At the HSE level, a neutral vacancy on the Al sublattice (V_Al) (next to 2 Al) in Ca-Al compound Ca₅Al₄ [No. 12] (36-atom host supercell) shows a DOS near EF (about ±0.4 eV) of 0.518 states/eV per atom.
At the GGA-PBEsol level, the (010) surface of calcium magnesium tungsten nitride (Ca₂MgWN₄) [No. 31] (12.8 Å thick film) shows a computed band gap Eg of 1.76 eV.
At the B1WC level, a neutral vacancy on the Zn sublattice (V_Zn) (site 5 of 5) in Cd₅Zn₅S₈Se₂ [No. 8] (40-atom host supercell) shows a computed E_gap (HOMO-LUMO) of 0.000 eV.
At the DFT-LDA level, a Sb substitutional on Mg (Sb_Mg) in ordered Mg₀.₅Zn₀.₅Se [No. 122] (site fraction 1/8) (remark: doubtful) shows a total magnetic moment per cell of 0.183 μB and a largest local magnetic moment (spin contribution) of 0.096 μB.
According to r2SCAN+D3(BJ), a sheet of As5P [Aem2] (2 layers) has a computed smallest direct gap of 0.354 eV.
At the r2SCAN+SOC level, Na₃Ba₃As₂Bi [No. 189] (remark: doubtful: it includes the strain energy of another functional's geometry) shows an enthalpy of formation of -1.03 eV/atom.
At the r²SCAN level, cesium silver gold telluride (Cs₂AgAuTe₂) [No. 187] shows a lattice parameter along the a axis of 4.794 Å, a lattice parameter c of 11.26 Å, a volumetric mass density of 6.118 g/cm^3, a ⟨dNN⟩ of 3.160 Å and a min. internuclear distance of 2.768 Å.
According to HSEsol, the (010) surface of La-Rh-In compound La₃Rh₂In₃ [No. 12] (11.9 Å thick film) has a DOS near EF (about ±0.2 eV) of 0.548 states/eV per atom.
At the WC level, the (110) surface of Nb-Sn compound Nb₂Sn₃ [No. 64] (11.2 Å thick film) (remark: doubtful: it includes the strain energy of another functional's geometry) shows a surface energy γ of 1.22 J/m².
According to r²SCAN, a neutral Cl-on-P antisite (Cl_P) in Ba₂TlPCl₂ [No. 187] (24-atom simulation cell, with respect to the elemental phases) has an E_form of -3.16 eV.
According to SevenNet-l3i5+D3(BJ) (machine-learned potential), a free-standing 2D crystal of ZnPS₃ [No. 148] (2 ML) has an energy of cleavage of 0.34 J/m².
At the HSE level, GeSi5C5Sn [P3] shows a computed largest spacing between adjacent energy levels near the Fermi level of 2.558 eV and a computed E_gap (HOMO-LUMO) of 2.558 eV.
According to HSE, the (100) surface of tin telluride (SnTe₅) [No. 10] (11.0 Å thick film) has a work function of 5.39 eV.
According to vdW-DF-cx, the (112̄0) surface of zirconium aluminum carbide (Zr₂AlC) [No. 166] (9.9 Å thick film) (remark: doubtful: it includes the strain energy of another functional's geometry) has a surface energy γ of 2.42 J/m².
According to EAM (force field), the Ni-Cu-Au compound Ni₈CuAu₂ [No. 12] has a shear modulus (VRH average) of 53.47 GPa, an aggregate Young's modulus Y (VRH) of 142.9 GPa, a highest Γ-point phonon frequency of the simulation cell of 272.8 cm^-1, an E_mix (ref. Ni₈Cu₃ and Ni₈Au₃, both C2/m) of -17.52 meV per atom, a νH of 0.337 and a longitudinal wave speed cL in a polycrystal of 4.318 km/s.
At the GGA-PBEsol level, scandium hafnium niobium nitride (Sc₃Hf₂NbN₆) [No. 12] shows a lowest optical phonon frequency at Γ (imaginary shown as negative) of 149.8 cm^-1.